Ti₆CuTe₂, (101̄0) surface slab, about 12 Å thick, orientation given in the ordered crystal's axes, with zirconium in place of the outermost titanium
functional: PBEsol+DMFT
largest long-lived d-shell local moment in the paramagnetic state: 0.353 μ_B
largest instantaneous d-shell magnetic moment: 1.710 μ_B
mass enhancement m*/m: 1.215

La₂RhPtZn₄ (No. 38), neutral Pt vacancy (VPt), 32-atom simulation cell, with respect to the elemental phases
functional: GGA-PBEsol
remark: doubtful: it relaxed to a cell whose proportions differ from the given one's by over 8%
formation energy: 2.1 eV

Ti₅C₄O (No. 166), neutral C vacancy (VC) (site 1 of 2), 40 atoms per supercell
functional: r²SCAN+rVV10
near-Fermi-level density of states (DOS, window half-width ≈ 0.4 eV): 0.334 states/eV per atom

Si5C (P-4m2), Ge substituting for C, 1 in 8
functional: HSE
near-Fermi-level density of states (DOS, window half-width ≈ 0.4 eV): 0.014 states/eV per atom

MgScInS4 (Imma), Sb substituting for S (next to 1 In, 2 Mg and 1 Sc), 1 in 16
functional: r²SCAN
remark: doubtful
total magnetic moment per cell: 0.319 μ_B
largest atomic spin magnetic moment: 0.109 μ_B

rocksalt magnesium selenide, Si dopant on a Mg site (SiMg), on 1 of 27 sublattice sites
functional: PET-OMat-S (machine-learned potential)
ΔE_sub: 2.8 eV

Mg₃Hf₂ (No. 166)
functional: GGA-PBEsol
near-Fermi-level density of states (DOS, window half-width ≈ 0.2 eV): 0.555 states/eV per atom
Hill-averaged shear modulus GH: 26.05 GPa
aggregate Young's modulus Y (VRH): 68.23 GPa
single-crystal elastic constant C11: 125.7 GPa
single-crystal elastic constant C12: 39.34 GPa
single-crystal elastic constant C13: 20.48 GPa

AgCuSb (P4/nmm), Si substituting for Sb, 1 in 8
functional: GGA-PBEsol
ΔE_sub: 0.4 eV

CaAlSiH (No. 156), (112̄0) facet, film 6.2 angstroms in thickness
functional: HSE12
ionization potential (IP): 4.6 eV

Mn₂CoO₆ (No. 162)
functional: r²SCAN+D3(BJ)
mean atomic volume: 10 Å3/atom

MoSTe (No. 62), Br dopant on a S site (BrS), on 1 of 8 sublattice sites
functional: HSE06+D3(BJ)
remark: doubtful: it includes the strain energy of another functional's geometry
ΔE_sub: 1.8 eV

BaAg8Te6 (R-3), neutral Ag vacancy (11-fold site), 30-atom cell
functional: GGA-PBEsol
avg. 1NN radial relaxation around the defect (+ outward, − inward): 0.011 angstrom
maximum host-atom displacement Δr_max: 0.513 angstrom

NiCu7Zn4 (P-1), neutral Cu vacancy (next to 6 Cu and 6 Zn), 24-atom cell
functional: BEEF-vdW
near-Fermi-level density of states (DOS, window half-width ≈ 0.4 eV): 0.331 states/eV per atom

Pb₄SnSSe₄ (No. 87)
functional: HSE
calculated band gap: 0.5 eV

Ni₅GaBi (No. 123)
functional: SOGGA
near-Fermi-level density of states (DOS, window half-width ≈ 0.4 eV): 0.744 states/eV per atom

La₂Pd₆B (No. 164), (0001) facet, film 15.9 angstroms in thickness
functional: r²SCAN
near-Fermi-level density of states (DOS, window half-width ≈ 0.2 eV): 0.318 states/eV per atom

Hf₃Ta₂S₂Se₈ (No. 8)
functional: rVV10
ΔEf: -1.1 eV/atom

AlSiS3 (P-31m)
functional: PET-OMAD-S+D3(BJ) (machine-learned potential)
bulk modulus: 44 GPa

PdFeOTe (No. 129), (100) facet, film 7.7 angstroms in thickness
functional: rMS-RPBEl
remark: doubtful: it includes the strain energy of another functional's geometry
surface energy per unit area: 0.5 J m⁻²

Ca₂ScBiO₆ (No. 14), (010) facet, film 5.8 angstroms in thickness
functional: HSE
ionization potential (IP): 6.6 eV

alpha-tantalum hemicarbide (No. 164), Cr dopant on a Ta site (CrTa), on 1 of 18 sublattice sites
functional: GGA-PBEsol
near-Fermi-level density of states (DOS, window half-width ≈ 0.4 eV): 0.345 states/eV per atom

CaPd₄Ga₆ (No. 187), Al dopant on a Ga site (AlGa) (11-fold site), 16.7% Al doping
functional: LDA (VWN)
near-Fermi-level density of states (DOS, window half-width ≈ 0.4 eV): 0.362 states/eV per atom

Pt₃Cu₇ (No. 12), (010) facet, film 5.6 angstroms in thickness
functional: r²SCAN
electron work function: 5.0 eV

MgSnGe2O6 (R3)
functional: rVV10
electron effective mass: 0.30 m_0